formula; symmetry; system; method; result
Pd₃Se₈; R3̄, #148; (101̄1)-oriented surface; BEEF-vdW, on RPBE's structures; "adsorption energy ΔE_O calculated with the BEEF-vdW functional 1.77 eV; CO adsorption energy (BEEF-vdW) -0.24 eV; BEEF-vdW adsorption energy of O relative to that of CO 2.01 eV"
Hf₄TaN₄; I4/m, #87; (001)-oriented surface; BEEF-vdW, on RPBE's structures; adsorption energy ΔE_O calculated with the BEEF-vdW functional -2.40 eV
Pd₄InAs; Pmc2₁, #26; (001)-oriented surface, slab: large; BEEF-vdW, on RPBE's structures; "adsorption energy ΔE_O calculated with the BEEF-vdW functional 1.39 eV; CO adsorption energy (BEEF-vdW) -0.98 eV; BEEF-vdW adsorption energy of O relative to that of CO 2.38 eV"
EuGe2-type CaSi2; P-3m1; (01-11) surface; BEEF-vdW, on RPBE's structures; "adsorption energy ΔE_O calculated with the BEEF-vdW functional -1.78 eV; OOH adsorption energy (BEEF-vdW) 1.88 eV; BEEF-vdW adsorption energy of O relative to that of OOH -3.67 eV"